Computed values

We ran PET-OMat-S (machine-learned potential) on In2Ca2SrAs4 (space group C2/m) and found that its bulk modulus is 34 GPa.
When a (0 0 1) slab of CuSbS2 (copper antimony disulfide) (space group C2/c) (5.3 Å slab) is calculated with HSE06 (remark: doubtful), the computed band gap is 0.85 eV. Measurements on bulk CuSbS2 (Pnma) find a band gap of 1.5 eV.
When O substituting for N (next to 6 Ta) in Ta2NbN3 (space group Amm2) (16.7% O) is calculated with LDA, the density of states within about 0.4 eV of the Fermi level is 0.292 states/eV per atom.
We ran optB86b-vdW on a 2D slab of Bi2Sb2S3Te3 and found that its ionization energy is 5.26 eV.